an H interstitial near the Al2O3/Al0.25Ga0.75N(0001) interface (2.4 Å into the Al0.25Ga0.75N from interface 2, the N face, (000-1), of Al0.25Ga0.75N against Al2O3, bonded to 1 N at charge +1, bonded to 2 Al + 1 Ga at charge -1) was studied in hybrid DFT (HSE06) (remark: one site in one model; this method missed its lab check), where its one third of the trace of the 1H hyperfine tensor A, atom with the most spin, charge state 0 equals 1154.2 MHz.